Calculated properties

PBEsol+SOC run on PdAu2Ga [Fmmm] finished: DOS near EF (about ±0.4 eV) = 0.329 states/eV per atom
TM run on Pt4S2Se5Te [P3m1], +1.5% isotropic strain within the (0001) plane finished: DOS near EF (about ±0.4 eV) = 0.279 states/eV per atom
DFT (LDA) run on HfMo3Zr2C2N4 [Amm2] finished: DOS near EF (about ±0.4 eV) = 0.512 states/eV per atom
optB88-vdW run on CuNiAgIn2 [Cm] finished: DOS near EF (about ±0.4 eV) = 0.425 states/eV per atom
WC run on ZrAgGa [Amm2] finished: DOS near EF (about ±0.4 eV) = 0.638 states/eV per atom
DFT-HSE06 run on V5Ru3 [Cmmm] finished: DOS near EF (about ±0.4 eV) = 0.584 states/eV per atom
DFT-r2SCAN run on Nb3CuAu2Zn6 [Cmmm], uniaxial strain ∥ [010]: -3.6% finished: DOS near EF (about ±0.4 eV) = 0.385 states/eV per atom, σ_uniaxial (tensile > 0) = -2.988 GPa
vdW-DF2 run on HfPdPtAu [F222] finished: DOS near EF (about ±0.4 eV) = 0.362 states/eV per atom, enthalpy of mixing ΔH_mix from the I4/mmm end members HfPd2Au and HfPt2Au = -11.02 meV per atom